| compound | space group | case | theory | remark | result |
|---|---|---|---|---|---|
| TiMnPd6 | P4/mmm | under an applied pressure of 10 GPa | DFT (LDA) | - | theoretical band gap 0.0 eV |
| CoRhF6 | R-3 | - | hybrid DFT (HSE06) | - | largest spin moment on one atom 2.814 μB |
| Ga4AlBAs6 | P3m1 | - | DFT (PBEsol) | without LO-TO splitting | highest zone-center phonon 621 cm⁻¹ |
| tetragonal silver indium disulfide | - | - | revTPSS | doubtful: it includes the strain energy of another functional's geometry | formation energy -0.3 eV per atom |